ZnCd3SSe2Te in Amm2 by DFT-PBEsol → bulk modulus 52 GPa
V2RhPt3 in Pmm2, (110) surface, 6.6 Å film by DFT (r2SCAN) → surface energy 2.16 J/m²
HfTaS2Te2 in P3m1, neutral Te vacancy (VTe) (next to 3 Ta), 24 atoms/cell by r2SCAN+D3(BJ) → density of states within about 0.4 eV of the Fermi level 0.327 states/eV per atom
(1 0 0)-oriented beta-potassium borohydride surface, t_film = 4.6 Å by DFT (LDA) (remark: doubtful: it includes the strain energy of another functional's geometry) → surface energy 0.25 J/m²
Hf2ZrIn3, thin (010)-oriented layer, approximately 13 Å in thickness, {110}-oriented in the parent tetragonal frame, gallium in place of the outermost indium by DFT (r2SCAN) → work function 3.77 eV
Sr3Sc4O9 in R3, Cd substituting for Sc (CdSc) (site 2 of 4), 1/8 substitution by hybrid DFT (HSE06) → calculated widest gap near the Fermi level 4.087 eV, net spin moment of the cell 1 μB, largest spin moment on one atom 0.164 μB
La2Y4Sn3O2 in I4/mmm, neutral O vacancy (VO), 33 atoms/cell by r2SCAN+D3(BJ)-ATM (remark: doubtful: the average over energy may be far from the value at the Fermi level itself, and can even change the other way) → density of states within about 0.4 eV of the Fermi level 0.591 states/eV per atom
RhCo in I41/amd by DFT-PBEsol → volume 12.0 Å³ per atom
ScGe3 in Cmcm by DFT-PBEsol → elastic Debye temperature 396.7 K
InAl5N5P in Cm, neutral N vacancy (VN) (site 3 of 5), 36-atom supercell, referenced to the pure elements by DFT (r2SCAN) → defect formation energy 4.84 eV
Ni3Co in P63/mmc by BEEF-vdW → net moment 0.92 μB per atom [measured: Ni3Co (Fm-3m): saturation moment per atom = 0.9 μB (extrapolated to 0 K and infinite field, magnetic induction)]
Sr2IrZn in R3m by DFT (r2SCAN) → lattice constant a 4.344 Å, lattice constant c 24.04 Å
rubidium chloride in R3m, Cs substituting for Rb (CsRb) (site 1 of 2), 1/14 substitution by M05 → calculated widest gap near the Fermi level 6.713 eV, calculated gap between filled and empty levels 6.713 eV [measured: undoped RbCl (NaCl type, Fm-3m): band gap = 8.2 eV]
Rb4ZrTiSb4 in I222 by hybrid DFT (HSE06) → mean distance from Zr to its 4 nearest neighbours 2.802 Å
Cu6Zn in R-3, (11-20) surface, 10.1 Å film by hybrid DFT (HSE06) → density of states within about 0.2 eV of the Fermi level 0.232 states/eV per atom
ScRh6As4 in P-6m2, Si substituting for As (SiAs) (9-fold site), 1/12 substitution by PET-OMat-S (machine-learned potential) → substitution energy -1.27 eV
Nb2W2S5Se3 in Cm, neutral S vacancy (VS) (site 5 of 5), 24-atom supercell, referenced to the pure elements by PET-OMat-S (machine-learned potential) (remark: doubtful: it includes the strain energy of another functional's geometry) → defect formation energy 2.49 eV
Ag3Cu3Sn2 in P4mm by DFT (r2SCAN) → density of states within about 0.4 eV of the Fermi level 0.267 states/eV per atom
Ba3CaAu2O4Cl2 in Pm by hybrid DFT (HSE06) → mean distance from Ba to its 3 nearest neighbours 2.549 Å, mean distance from Ca to its 3 nearest neighbours 2.315 Å
MgHg2S3 in Imm2, (010) surface, 12.3 Å film by DFT (r2SCAN) → ionization potential 6.33 eV
Zn2HfGeO6 in R3 by DFT-PBEsol (remark: doubtful) → hole mass (harmonic mean over directions) 1.327 m_e
Nb2S5 in C2/c by DFT (r2SCAN) → volume 22.8 Å³ per atom
RbK2Cu3As2 in R-3m, P substituting for As, 1 in 8 by vdW-DF3-opt1 → calculated widest gap near the Fermi level 1.106 eV, calculated gap between filled and empty levels 1.106 eV
MoPt2-type WPt2, In substituting for Pt (InPt), 5.56% In-doped by r2SCAN+SOC → density of states within about 0.4 eV of the Fermi level 0.510 states/eV per atom